Computed values

YFe4Al8 (I4/mmm), transition: Curie; r2SCAN linear response; Curie-Weiss temperature by linear response 725 K [experimental value: Curie-Weiss temperature -16 K (ThMn12 type)]